Simulation summary

We ran r2SCAN on ZrPt2Zn2 (space group I4/mmm) and found that its Zr 4d partial density of states at the Fermi level per eV per Zr atom is 0.69, its Pt 5d partial density of states at the Fermi level per eV per Pt atom is 0.18 and its Zn 3d partial density of states at the Fermi level per eV per Zn atom is 0.006. We ran r2SCAN on CaCoN (space group P4/mmm) and found that its avg. Bader charge (Ca) is 1.43 e, its avg. Bader charge (Co) is 0.14 e and its avg. Bader charge (N) is -1.57 e. We ran HSE06 on C7H5N (space group C2/c) and found that its theoretical bandgap energy is 4.29 eV. We ran HSE06 on NaRh(CO3)2 (space group R-3) and found that its theoretical minimum direct band gap is 3.96 eV and its theoretical Eg (with SOC) is 3.91 eV. When Cs6HgS4 (space group P63mc) is calculated with r²SCAN+rVV10, the Hg–S nearest-neighbor distance is 2.64 Å and the Cs–S nearest-neighbor distance is 3.39 Å. We ran r2SCAN on BaRh2P2 (space group C2/c) and found that its D(EF) is 0.35 per eV per atom. We ran HSE06 on CsAgPuS3 (space group Cmcm) and found that its theoretical bandgap energy is 1.34 eV. When Zr10GeBi6 (space group P-31m) is calculated with r2SCAN, the Zr–Ge nearest-neighbor distance is 2.71 Å, the shortest Zr–Zr bond length is 2.97 Å and the Zr–Bi nearest-neighbor distance is 2.99 Å. When Ti2Co2Sn (space group R-3m) is calculated with r2SCAN, the mean Bader basin volume V_Bader of Ti is 11.0 Å3, the mean Bader basin volume V_Bader of Co is 15.3 Å3 and the mean Bader basin volume V_Bader of Sn is 20.1 Å3. When Rb4BeSb2 (space group R-3m) is calculated with r²SCAN+rVV10, the formation energy relative to the convex hull is 0.0 meV atom⁻¹, the cohesive energy of the solid is 2.30 eV per atom, the crystallographic density Dx is 3.19 g/cm³ and the energy of formation including the spin-orbit interaction is -0.475 eV per atom. When AgVOF4 (space group P2_1/c) is calculated with r2SCAN, the shear modulus μ is 11.7 GPa, the tensile modulus is 30.7 GPa, the Poisson's ratio σ is 0.31, the crystallographic density Dx is 4.56 g/cm³, the bulk modulus under hydrostatic loading is 26.1 GPa and the universal anisotropy is 0.68. We ran r²SCAN shifted to the HSE06 gap on SrAg2PuF8 (space group Pmmm) and found that its real part of the refractive index for E ∥ a at 589 nm is 1.67, its refractive index nb at 589 nm is 1.73 and its index of refraction for c-polarized light (589 nm) is 1.71.